polar orthorhombic ZrO<sub>2</sub>(110)/GaSb(110) interface; r²SCAN+rVV10 with HSE06 band edges; valence offset (film less substrate) -4.23 eV; conduction offset (film less substrate) 0.65 eV
P-4m2 InGaAs2(100) [zincblende (110)] on I-42d CdGeAs2(110); r²SCAN+rVV10 with dielectric-dependent hybrid r²SCAN band edges (remark: not checked against measurements); valence offset (film less substrate) 0.04 eV; conduction offset (film less substrate) 0.18 eV
Nb<sub>3</sub>Te(100)/Sr<sub>3</sub>P<sub>4</sub>(010) interface; r²SCAN+rVV10 with HSE06 band edges (remark: this method failed a lab check: a barrier's change between two metals on one substrate); electron barrier 0.36 eV; hole barrier 1.14 eV
crystalline Nb3W on amorphous HfSiO4 with 7 O/nm² between them; r²SCAN with HSE06 band edges (remark: a learned potential made the glass; doubtful); hole barrier 3.986 eV
Ag(111) bonded to PbF<sub>2</sub>(110); r²SCAN+rVV10 with HSE06 band edges; electron barrier 2.50 eV
InGaAs<sub>2</sub>(001) [zincblende (100)] grown on PbZrO<sub>3</sub>(001); r²SCAN+rVV10; work of separation 1.21 J/m²; shortest distance across 1.88 Å; interface dipole 1.01 eV
crystalline Cr3Hf on amorphous ZrO2 with 4.5 O/nm² between them; DFT-r2SCAN (remark: a learned potential made the glass; this method failed its lab check); effective work function 3.661 eV
P-3m1 PtSe2(0001) on F-43m BN(110); r²SCAN+rVV10; shortest distance across 3.34 Å; interface dipole 0.15 eV
junction between PbHfO<sub>3</sub> and Sr<sub>0.5</sub>Pb<sub>0.5</sub>HfO<sub>3</sub> on SrZrO<sub>3</sub>(001); a dielectric-dependent hybrid + SOC (remark: this method failed a lab check: barrier for electrons); electron barrier from the first layer into the second 0.751 eV
MgAl<sub>2</sub>O<sub>4</sub>(100) grown on MgGeP<sub>2</sub>(001); r²SCAN+rVV10; shortest distance across 1.83 Å
V<sub>3</sub>Si(100) grown on SiC(100) [F-43m]; r²SCAN+rVV10; shortest distance across 1.91 Å
RuSe<sub>2</sub>(100) grown on RbN<sub>3</sub>(112); r²SCAN+rVV10; work of separation 0.51 J/m²; shortest distance across 2.14 Å; interface dipole 2.10 eV
ScAlN<sub>2</sub>(100) [wurtzite (11-20)]/CrCl<sub>3</sub>(0001) interface; r²SCAN+rVV10 with HSE06 band edges; valence offset (film less substrate) 2.57 eV; conduction offset (film less substrate) 2.87 eV
Au(001) bonded to MoC(10−10); r²SCAN+rVV10; work of separation 2.70 J/m²; work of adhesion (at most twice the metal's surface energy) 2.70 J/m²; contact angle 20 degrees; spacing 1.95 Å
Ga<sub>2</sub>AsP(100) [zincblende (110)] grown on CeO<sub>2</sub>(110); r²SCAN+rVV10; work of separation 1.53 J/m²; shortest distance across 1.90 Å; interface dipole 1.90 eV
AuCu/c-BN(001) Schottky junction; DFT-r2SCAN; interface energy 4.83 J/m²
TaSb<sub>2</sub>(20-1) grown on Ba<sub>2</sub>ZrS<sub>4</sub>(001); r²SCAN+rVV10 (remark: this method failed a lab check: work of separation); work of separation 0.47 J/m²
R-3m Ba3P2O8(0001) on P42/mnm TiO2(101); r²SCAN+rVV10 with HSE06 band edges; valence offset (film less substrate) 2.08 eV; conduction offset (film less substrate) 5.77 eV
HoTe(100) grown on Ge<sub>4</sub>As<sub>2</sub>Te<sub>7</sub>(0001); r²SCAN+rVV10 (remark: this method failed a lab check: work of separation); work of separation 0.53 J/m²
largely disordered CuLu/a-HfO<sub>2</sub>, interfacial oxygen 4.5 nm⁻²; DFT-r2SCAN (remark: a learned potential made the glass); work function of the parted electrode 3.585 eV
RhGe/diamond(111) Schottky junction; DFT-r2SCAN; interface energy 4.43 J/m²
LaPd<sub>3</sub>(100)/CaO(100) interface; r²SCAN+rVV10 with HSE06 band edges (remark: this method failed a lab check: a barrier's change between two metals on one substrate); electron barrier 2.78 eV; hole barrier 2.54 eV
amorphous Nb0.6Zr0.4O2.3 on GaN; dielectric-dependent PBE0 (remark: a learned potential made the glass); theoretical insulator gap 5.175 eV
junction between GaAs and In<sub>0.125</sub>Al<sub>0.75</sub>Ga<sub>0.125</sub>P on GaAs(001); HSE06 + SOC; electron barrier from the first layer into the second -0.147 eV; hole barrier from the first layer into the second 0.775 eV; theoretical first layer's gap 1.304 eV; theoretical second layer's gap 1.933 eV
PdCu/Ge(111) Schottky junction; DFT-r2SCAN; interface energy -0.36 J/m²
SrTiO<sub>3</sub>(110)/PrAlO<sub>3</sub>(10-14) interface; r²SCAN+rVV10 with HSE06 band edges (remark: 4f levels left out); valence offset (film less substrate) 0.07 eV; conduction offset (film less substrate) -2.04 eV
a-CaSiO<sub>3</sub> gate dielectric on GaN; r²SCAN with hybrid band edges (remark: a learned potential made the glass); hole barrier 1.486 eV
GaSb(110)/InGaSb<sub>2</sub>(112) [zincblende (110)] interface, lattice match 2; r²SCAN+rVV10 with HSE06 band edges (remark: not checked against measurements); valence offset (film less substrate) -0.08 eV; conduction offset (film less substrate) 0.42 eV
I4/mmm NbGa3(001) on R-3m Bi2Te3(0001); r²SCAN+rVV10 (remark: this method failed a lab check: work of separation); work of separation 0.92 J/m²
YGa/O-terminated diamond(111) Schottky junction; DFT-r2SCAN; interface energy -5.26 J/m²
t-ZrO<sub>2</sub>(101)/rhombohedral MoS<sub>2</sub>(0001) interface; r²SCAN+rVV10 with HSE06 band edges; valence offset (film less substrate) -2.44 eV; conduction offset (film less substrate) 1.84 eV
MgGa2 on GaN(000-1); DFT-r2SCAN; interface energy 0.89 J/m²